Computed values

## CdCl2-type nickel chloride
LDA results
magnetization M: 0.7 μB/atom

## Fe2Co3(001) surface (space group I4/mmm), 7.1 Å slab
PBE results
workfunction: 4.0 eV

## Ga2TeSe (space group Cm)
r²SCAN+D3(BJ) results
V/N: 27 Å^3/atom

## Ti4N4SO (space group Cm)
PBE results
D_calc: 2.859 g/cm³
average nearest-neighbour interatomic distance: 1.923 Å
lattice constant a: 5.965 Å
b-axis lattice constant: 10.67 Å
lattice parameter c: 5.395 Å
interaxial angle β in the conventional cell: 91.07 degrees

## SrNdCrO4 (space group I4mm)
PET-OMat-S (machine-learned potential) results
V/N: 13 Å^3/atom

## alpha-lithium gallate(11-20) surface, 4.4 Å slab
WC results
ionization potential (IP): 5.5 eV

## ZrTiP2Cl2 (space group Pm), freestanding sheet, layer number N = 1
rVV10 results
remark: doubtful
E_vac − E_CBM: 4.9 eV

## lithium hydride (space group Fm-3m), Ni(Li) center, x_Ni = 3.7%
r2SCAN results
M_tot per cell: 1 μ_B
highest spin moment of any atom: 0.774 μ_B

## IrPt2 (space group Immm)
MACE-MPA-0 (machine-learned potential) results
formation enthalpy: 0.1 eV per atom

## GeSi3 (space group P3m1), (11-20) surface, 3.8 Å film, hydrogen-capped
PBEsol results
E_vac − E_CBM: 2.7 eV

## W2S3Se (space group Pmc21)
SevenNet-0+D3(BJ) (machine-learned potential) results
formation enthalpy: -0.9 eV per atom

## InGa2SbAs2(11-20) surface (space group P3m1), 10.7 Å slab
PBE results
E_vac − E_CBM: 4.1 eV

## In2CS(11-20) surface (space group P3m1), 3.8 Å slab
PBEsol results
calculated minimum direct band gap: 1.513 eV

## InGaSe2 (space group P4/mmm), I(Se) center (next to 2 Ga and 4 In), 1-in-16 replacement
PBEsol results
mean density of states in a window of roughly ±0.4 eV centred on EF: 0.406 states/eV per atom

## Ga3AlAs2Sb2 (space group P3m1)
PBE results
V/N: 27 Å^3/atom

## SnSi5C6 (space group P3m1)
PET-OMat-S (machine-learned potential) results
Hill-averaged shear modulus GH: 156.2 GPa
Hill Young's modulus EH: 365.0 GPa
single-crystal elastic constant C11: 400.8 GPa
single-crystal elastic constant C12: 88.02 GPa
single-crystal elastic constant C13: 48.87 GPa
single-crystal elastic constant C33: 479.8 GPa

## In3Ga2P5 (space group Imm2)
revPBE results
directionally averaged hole effective mass (harmonic mean): 0.163 m_e

## rock-salt sodium fluoride(001) surface, 6.8 Å slab
r²SCAN+D3(BJ) results
ionization potential (IP): 7.2 eV

## niobium monoxide (space group Pm-3m), V(Nb)^0 center, 24-atom supercell, Nb-rich conditions
MACE-MPA-0 (machine-learned potential) results
formation energy: 1.4 eV

## cesium tin(IV) iodide (space group Fm-3m)
PBE results
Hill-averaged shear modulus GH: 3.41 GPa
Hill Young's modulus EH: 8.75 GPa
single-crystal elastic constant C11: 9.11 GPa
single-crystal elastic constant C12: 5.51 GPa
single-crystal elastic constant C44: 5.23 GPa
ν (Hill average): 0.283

## LaCd, film with its surfaces parallel to the (110) planes, approx. thickness 11 Å, Mg instead of the outermost Cd
PBEsol results
average nearest-neighbour interatomic distance: 3.284 Å
vertical distance between the top and bottom atoms: 8.524 Å
distance from a substituted site to the nearest host atom in the film: 3.367 Å

## scheelite calcium tungstate(001) surface, 8.6 Å slab
PBEsol results
ionization potential (IP): 7.5 eV

## Mo4S3Te5 (space group P3m1), neutral O interstitial, 36-atom cell
rev-vdW-DF2 results
max. displacement of host atoms: 1.662 Å

## HfSn2S4Se2, neutral Se vacancy (next to 3 Sn) in a sheet, 27-atom cell, from the pure elements
vdW-DF-cx results
remark: doubtful: it includes the strain energy of another functional's geometry
formation energy: 0.9 eV